{"formula": "hcp zirconium", "case": "biaxially strained by +1% in the (0001) plane", "xc": "r2SCAN meta-GGA", "basal-plane resistivity scaling figure of merit (ρ0λ) [10⁻¹⁶ Ω m²]": 16.01, "ρλ product along [001] [10⁻¹⁶ Ω m²]": 12.07, "total energy per atom referenced to zero strain [meV/atom]": 2.552, "average in-plane normal stress (+ tensile, − compressive) [GPa]": 1.625}
{"formula": "rhombohedral zinc germanium nitride", "sg": "R-3m, no. 166", "case": "+2.4% (0001) biaxial strain, out-of-plane dimension fixed", "xc": "DFT (PBE)", "direction-averaged hole mass mh (harmonic mean) [m₀]": 0.654, "total energy per atom referenced to zero strain [meV/atom]": 16.69, "average in-plane normal stress (+ tensile, − compressive) [GPa]": 10.41}
{"formula": "lithium fluoride", "xc": "WC", "electron effective mass m* [m₀]": 0.89}
{"formula": "cubic lithium antimonide", "case": "+1.6% uniaxial deformation along [110]", "xc": "DFT (PBEsol)", "electron effective mass m* [m₀]": 0.37}